Calculated properties

Compound & Space group & Case & Method & Quadrupole coupling eQVzz/h of ⁶⁹Ga [MHz] & Net spin on the atom (in its Voronoi cell) [electrons] \\
\hline
wurtzite gallium mononitride & P6$_{3}$mc, no. 186 & $\mathrm{Mn_{Ga}}$-$\mathrm{V_{N}}$ associate, charge +1, spin 2, about Cs symmetry, nucleus: Ga with 4 N at 1.94 to 1.98 Å, 3.25 Å from the atom with the most spin & r²SCAN on HSE06 geometries & 10.2 & 0.010 \\
β-gallium sesquioxide & - & $\mathrm{Au_{Ga}}$ defect, charge +1, spin 1/2, on the Ga site with 6 O at a mean 2.00 Å, about C1 symmetry, nucleus: Ga with 6 O at 1.91 to 2.15 Å, 3.13 Å from the atom with the most spin & PBEsol on HSE06 geometries & 8.88 & 0.000 \\